DFT results

Q: What does harmonic transition-state theory on RPBE//rev-vdW-DF2 give for MoCl5(ads) → MoCl4(ads) + Cl(ads) on Mo3Si(110) (Si termination, Si precoverage 8.9 nm⁻²) (1.35 nm² cell) (remark: it may split as it lands; further bonds break past the saddle)?
A: The log10 of the forward rate constant in s⁻¹ at 200 °C is 6.3, the log10 of the forward rate constant in s⁻¹ at 300 °C is 7.3 and the log10 of the forward rate constant in s⁻¹ at 400 °C is 8.1.

Task: estimate the harmonic transition-state theory on r²SCAN+rVV10//rev-vdW-DF2 result for the reaction acac* → CH3C(O)CHC(CH2)O* + H* on Al/Cu-terminated η2-CuAl(001) (axes b < c < a) (acac: acetylacetonate) (remark: the same calculation in rev-vdW-DF2 missed its lab check on barriers).
Answer: log10 of the forward rate constant in s⁻¹ at 200 °C 3.2, log10 of the forward rate constant in s⁻¹ at 300 °C 4.6, log10 of the forward rate constant in s⁻¹ at 400 °C 5.6 and log₁₀(k_−1/s⁻¹), reverse step, per site with θ = 1 for each reacting adsorbate, T = 300 °C 1.8

Q: What does harmonic transition-state theory on rev-vdW-DF2 give for the surface reaction Rh(CH2CHCH2)3(ads) + O(ads) → Rh(CH2CHCH2)2(CH2CHCH)(ads) + OH(ads) on Rh(211) bearing 7.9 preadsorbed O per nm² (1.78 nm² cell) (remark: this method missed its lab check on clean surfaces' barriers; the layer rearranges into a higher form than its reference, and a lower one may exist; the barrier may be far too high, as the path may not begin at the reactant's lowest pose; may be too fast, as any rise to the separated fragments isn't counted)?
A: The log₁₀(k_1/s⁻¹), forward step, per site with θ = 1 for each adsorbed reactant, T = 200 °C is -0.1, the log₁₀(k_1/s⁻¹), forward step, per site with θ = 1 for each adsorbed reactant, T = 300 °C is 2.2 and the log₁₀(k_1/s⁻¹), forward step, per site with θ = 1 for each adsorbed reactant, T = 400 °C is 3.8.

Q: What does harmonic transition-state theory on rev-vdW-DF2 give for N2H4* → 2 NH2* on Br-precovered Mo(321) (6.3 Br/nm²) (1.11 nm² cell) (remark: this method missed its lab check on clean surfaces' barriers)?
A: The log10 of the forward rate constant in s⁻¹ at 200 °C is 8.2, the log10 of the forward rate constant in s⁻¹ at 300 °C is 9.1, the log10 of the forward rate constant in s⁻¹ at 400 °C is 9.7 and the log₁₀(k_−1/s⁻¹), reverse step, per site with θ = 1 for each reacting adsorbate, T = 300 °C is -16.2.

Q: What does harmonic transition-state theory on rev-vdW-DF2 give for Al–N(CH3)3 bond cleavage, Al(N(CH3)3)* → Al* + N(CH3)3*, on Al/Ru-terminated RuAl (110) (remark: this method missed its lab check on barriers)?
A: The log10 of the forward rate constant in s⁻¹ at 200 °C is 5.6, the log10 of the forward rate constant in s⁻¹ at 300 °C is 6.9, the log10 of the forward rate constant in s⁻¹ at 400 °C is 7.8 and the log₁₀(k_−1/s⁻¹), reverse step, per site with θ = 1 for each reacting adsorbate, T = 300 °C is 8.7.

Q: What does harmonic transition-state theory on rev-vdW-DF2 give for the reaction Al(C2H5)3* → Al(C2H5)2* + C2H5* on Al/Ni-terminated NiAl(110) precovered with 3.0 (EtCp) per nm² (1.64 nm² cell) (remark: this method missed its lab check on clean surfaces' barriers; it may split as it lands; may be too fast, as any rise to the separated fragments isn't counted)?
A: The log10 of the forward rate constant in s⁻¹ at 200 °C is -5.8, the log10 of the forward rate constant in s⁻¹ at 300 °C is -2.9 and the log10 of the forward rate constant in s⁻¹ at 400 °C is -0.9.

Q: What does harmonic transition-state theory on rev-vdW-DF2 give for the reaction Ru(acac)2(CO)2* + H* → Ru(acac)(CO)2* + Hacac* on Ru(10-11) (Hacac: acetylacetone (enol), acac: acetylacetonate) (remark: this method missed its lab check on barriers; the path may rise further; the barrier may be far too high, as the path may not begin at the reactant's lowest pose; only an estimate, as no saddle converged)?
A: The log₁₀(k_1/s⁻¹), forward step, per site with θ = 1 for each adsorbed reactant, T = 200 °C is -4.5, the log₁₀(k_1/s⁻¹), forward step, per site with θ = 1 for each adsorbed reactant, T = 300 °C is -1.2, the log₁₀(k_1/s⁻¹), forward step, per site with θ = 1 for each adsorbed reactant, T = 400 °C is 1.0 and the log₁₀(k_−1/s⁻¹), reverse step, per site with θ = 1 for each reacting adsorbate, T = 300 °C is -4.3.

Task: estimate the harmonic transition-state theory on rev-vdW-DF2 result for the reaction CC(O)CC(O)O* → OC(O)CCO* + C* on Ir(100) (remark: this method missed its lab check on barriers).
Answer: log10 of the forward rate constant in s⁻¹ at 200 °C 3.3, log10 of the forward rate constant in s⁻¹ at 300 °C 5.1, log10 of the forward rate constant in s⁻¹ at 400 °C 6.4 and log₁₀(k_−1/s⁻¹), reverse step, per site with θ = 1 for each reacting adsorbate, T = 300 °C 1.7